Calculated properties

ordered Ga0.2Al0.8N (Immm) | r2SCAN meta-GGA | hole effective mass mh* harmonically averaged over directions: 0.664 m₀